We ran rev-vdW-DF2 on the (11-20) surface plane of Ba₂SrCa (space group R3m) (slab thickness = 6.2 Å) (remark: doubtful: it includes the strain energy of another functional's geometry) and found that its surface energy is 0.42 J/m2. When a substitutional As impurity at the S site in Mg₂Cd₂STe₃ (space group Pm) (substitution level 1/4) is calculated with r²SCAN, the ΔE_sub is 2.47 eV. When neutral antisite Au on the Sb sublattice in Au₄In₃Sb (space group I4/mmm) (32-atom host supercell) is calculated with r²SCAN, the mean outward displacement of first-shell atoms from the defect site is -0.057 Å and the maximum host-atom displacement Δr_max is 0.084 Å. We ran PBEsol on SrMg2AuGa (space group I4mm) and found that its lowest optical-branch frequency at the BZ center (negative for an imaginary mode) is 76.38 cm⁻¹. We ran HSE06 on a (0001) film of MnPt2Ni9 (about 12 Å thick ({111} on the underlying cubic axes), with Pd for the outermost Ni) (remark: doubtful) and found that its work function is 4.87 eV. When the (110) surface plane of Hf₂TaAu (space group P4/mmm) (slab thickness = 9.5 Å) is calculated with r²SCAN, the surface energy is 1.94 J/m2. When PtSSe (space group C2/m) is calculated with HSE06+D3(BJ), the calculated E_LUMO − E_HOMO is 0.059 eV. We ran LDA (VWN) on neutral antisite Pd on the Fe sublattice (site 4 of 4) in Fe₁₅Pd (space group Pm-3m) (32-atom host supercell) and found that its mean density of states in a window of roughly ±0.4 eV centred on E_F is 1.010 states/eV per atom, its degree of spin polarisation around E_F is 0.44 %, its total spin moment m_s of the cell is 71.84 Bohr magnetons and its max. atomic spin moment m_s is 2.501 Bohr magnetons. When a substitutional Sc impurity at the Zr site (14-fold site) in Zr₃Sb₄ (space group I4/mmm) (substitution level 1/15) is calculated with PBEsol, the ΔE_sub is -0.08 eV. We ran r²SCAN on the (110) surface of V3Mn (space group Fm-3m) (6.1 Å film) and found that its mean density of states in a window of roughly ±0.2 eV centred on E_F is 1.251 states/eV per atom. We ran r2SCAN+rVV10 on a neutral Y-on-Zn antisite in YInZnS3 (space group Cmcm) (36-atom cell, from the pure elements) (remark: doubtful: the cell's symmetry or starting geometry may have kept it from a lower structure) and found that its formation energy is -1.39 eV. We ran PBEsol on the (110) surface of MnFeGa (space group I4mm) (3.7 Å film) and found that its calculated band gap is 0.00 eV. We ran r²SCAN on Pd₉In₂Sb (space group P4/mmm) and found that its mean density of states in a window of roughly ±0.4 eV centred on E_F is 0.564 states/eV per atom. When Sr2IrGe (space group Amm2) is calculated with r²SCAN, the cell length a is 4.353 Å, the b is 4.781 Å, the unit-cell parameter c is 10.82 Å, the crystal density is 6.490 g cm⁻³, the mean nearest-neighbour (NN) spacing is 2.791 Å and the minimum atomic pair distance r_min is 2.411 Å. When a substitutional vanadium impurity at the Zr site in a sheet of Hf₂ZrS₄Se₂ (substitution level 1/4) is calculated with HSE06 (remark: doubtful), the calculated width of the largest electronic gap close to E_F is 1.213 eV and the calculated E_LUMO − E_HOMO is 1.213 eV. We ran PBEsol on the (11-20) surface of Ti4AuGaC2 (space group P-6m2) (7.6 Å film) and found that its mean density of states in a window of roughly ±0.2 eV centred on E_F is 0.721 states/eV per atom. When a neutral O vacancy in FrBe2BO3F2 (space group R32) (36-atom cell) is calculated with r²SCAN, the maximum host-atom displacement Δr_max is 0.156 Å. We ran PBEsol on a substitutional Br impurity at the Cl site in cubic perovskite thallium manganese trichloride (substitution level 1/18) and found that its total spin moment m_s of the cell is 0.000 Bohr magnetons and its max. atomic spin moment m_s is 4.267 Bohr magnetons. When a substitutional Al impurity at the Co site in CoAuSn₆ (space group R-3) (substitution level 1/4) is calculated with HSE06, the mean density of states in a window of roughly ±0.4 eV centred on E_F is 0.357 states/eV per atom. When a sheet of InSbS3 (space group C2/m) (2 layers) is calculated with rVV10, the calculated band gap is 1.09 eV. When a neutral Sc-on-La antisite in LaScAgGa (space group F-43m) (32-atom cell) is calculated with BLYP, the mean density of states in a window of roughly ±0.4 eV centred on E_F is 0.953 states/eV per atom. We ran r²SCAN on the (11-20) surface plane of RbCrF₆ (space group R-3) (slab thickness = 7.5 Å) and found that its max. atomic spin moment m_s is 1.000 Bohr magnetons. When MnIrCoSi (space group Imm2) is calculated with HSE06, the volume is 12.5 Å³ per atom. When the (001) surface plane of mercury(II) selenide (space group Pmmn) (slab thickness = 6.4 Å) is calculated with GAM (remark: doubtful: it includes the strain energy of another functional's geometry), the surface energy is 0.25 J/m2. We ran PBEsol on Na2SrCoO4 (space group I-4) and found that its volume is 13.1 Å³ per atom. When Cu3AsTe4 (space group Pmn21) is calculated with HSE06, the mean density of states in a window of roughly ±0.4 eV centred on E_F is 0.226 states/eV per atom. When the neutral Zn vacancy in MgCd₂ZnO₄ (space group P1) (32-atom host supercell) is calculated with PBEsol (remark: doubtful: it relaxed to a cell whose proportions differ from the given one's by over 8%), the calculated width of the largest electronic gap close to E_F is 0.626 eV and the calculated E_LUMO − E_HOMO is 0.000 eV. When a substitutional Ni impurity at the Co site in MgTaRuCo (space group F-43m) (substitution level 1/8) is calculated with r²SCAN, the mean density of states in a window of roughly ±0.4 eV centred on E_F is 0.352 states/eV per atom. When the neutral Pt vacancy in Mg₄YPt₂ (space group P4₂/mnm) (28-atom host supercell) is calculated with r2SCAN+SOC, the mean density of states in a window of roughly ±0.4 eV centred on E_F is 0.513 states/eV per atom. We ran PBEsol on a substitutional Mn impurity at the Cu site (next to 3 Cu and 9 Pt) in Pt₂Cu (space group P3m1) (substitution level 1/12) and found that its ΔE_sub is -0.47 eV. We ran SevenNet-0 (machine-learned potential) on a substitutional Mn impurity at the Fe site in FeRhNi₆ (space group P4/mmm) (substitution level 1/4) and found that its ΔE_sub is -0.14 eV. When a substitutional Fe impurity at the W site in tungstic oxide (space group Pbcn) (substitution level 1/8) is calculated with r2SCAN+rVV10, the total spin moment m_s of the cell is 2 Bohr magnetons and the max. atomic spin moment m_s is 1.862 Bohr magnetons.